Calculated properties

At the HSE06 level, one N atom replacing one O atom in amorphous Ga-Zn oxide (Ga:Zn atomic ratio 5:1) (EF at the CBM, chemical potentials referenced to ½N2 and ½O2) (remark: a learned potential made the glass; not checked against measurements, and a related check on crystals missed; a single hole may be bound too weakly) shows a standard deviation of the formation energy over sites, charge state 0 of 0.17 eV.
According to HISS, oxygen vacancy (V_O) in amorphous indium aluminum oxide with In:Al = 2:1 (EF at the CBM, referenced to ½O2) (remark: a learned potential made the glass; not checked against measurements; some of its traps are shallow in r2SCAN, and may ionise in a larger cell) has a standard deviation of the formation energy over sites, charge state 0 of 0.62 eV.
At the r2SCAN level, an O vacancy holding one H in amorphous In-W-Zn oxide (In:W:Zn = 3:1:2) (Fermi level at the conduction band minimum, against ½O2 and ½H2) (remark: a learned potential made the glass; not checked against measurements; single trapped electrons weren't searched, and may be lower in hybrids; at some sites another trap is over 1 eV lower) shows a standard deviation of the formation energy over sites, charge state -1 of 0.65 eV.
According to HSE06 (relaxed in HSE06), an O vacancy holding one H in amorphous In-Si-Zn oxide (In:Si:Zn = 3:1:2) (Fermi level at the conduction band minimum, against ½O2 and ½H2) (remark: a learned potential made the glass; not checked against measurements) has a standard deviation of the formation energy over sites, charge state +1 of 0.33 eV.
At the HISS level, a substitutional chlorine impurity (Cl_O) in amorphous In-Ga-Zn-O of composition In:Ga:Zn = 3:2:1 (EF at the CBM, chemical potentials referenced to ½Cl2 and ½O2) (remark: a learned potential made the glass; not checked against measurements) shows a standard deviation of the formation energy over sites, charge state +1 of 0.64 eV.